Crystal  Space group  Case  Theory  Remark  E_form [eV]
Sr2CuF6  Cmce  neutral F vacancy (3-fold site), relative to the pure elements, supercell of 36 atoms  DFT (PBEsol)  -  3.6
Ga5Al2As3Sb4  Imm2  neutral Al on the As site (next to 1 Al and 3 Ga), relative to the pure elements, supercell of 28 atoms  r²SCAN+D4+SOC  doubtful: it includes the strain energy of another functional's geometry  2.6
Bi2STeI2  -  neutral S on the Te site in a sheet, relative to the pure elements, supercell of 36 atoms  hybrid DFT (HSE06)  -  -0.2
GeSi5  P-6m2  neutral O interstitial, 48-atom cell, Si-rich  DFT (r2SCAN)  -  -2.6